{"compound": "LuIr2BeSi", "space_group": "I4mm, No. 107", "method": "DFT-r2SCAN", "atomic volume [Å³ per atom]": 15.2}
{"compound": "KCuZnS2", "space_group": "I-4m2, No. 119", "method": "r2SCAN+rVV10", "atomic volume [Å³ per atom]": 19.5}
{"compound": "ZrNb3", "space_group": "P4/nmm, No. 129", "method": "DFT-PBEsol", "atomic volume [Å³ per atom]": 18.6}
{"compound": "ScCrC2", "space_group": "Pmmn, No. 59", "method": "DFT-PBEsol", "atomic volume [Å³ per atom]": 9.9}
{"compound": "K3S2", "space_group": "Immm, No. 71", "method": "r2SCAN+rVV10", "atomic volume [Å³ per atom]": 33.2}
{"compound": "ThOsC2", "space_group": "Amm2, No. 38", "method": "r2SCAN+rVV10", "atomic volume [Å³ per atom]": 14.6}
{"compound": "Pt5AgSi", "space_group": "P4/mmm, No. 123", "method": "DFT-r2SCAN", "atomic volume [Å³ per atom]": 15.6}
{"compound": "PdAg2H2", "space_group": "P-3m1, No. 164", "method": "DFT-r2SCAN", "atomic volume [Å³ per atom]": 11.2}